DFT results

formula & space group & case & method & result & measured \\
\hline
ε-FeSi & P213 & - & PBE & formation energy per atom -0.51 eV atom⁻¹ & formation enthalpy -78.8 kJ/mol (298.15 K) \\
SnO & Pmn2₁, No. 31 & - & LDA (VWN) & calculated direct gap Eg,dir 1.894 eV & SnO (P4/nmm): smallest direct gap 2.5 eV \\
Cd2SeTe & P-4m2 & -1.6% biaxial strain in the (001) plane & HSE06@PBE & calculated band gap Eg 1.18 eV & - \\
Si₄GeSn₃ & Cmm2, No. 35 & under biaxial strain of +1.6% in the (001) plane, other dimensions fixed & r²SCAN & density of states within about 0.2 eV of the Fermi energy 0.014 states/eV per atom; strain energy Es 5.926 meV/atom; direction-averaged in-plane stress σip (positive for tension) 2.328 GPa & - \\